DFT results

Hf₃S₅Te (No. 157), nanosheet, 1 layer; rVV10; cleavage energy 0.33 J/m2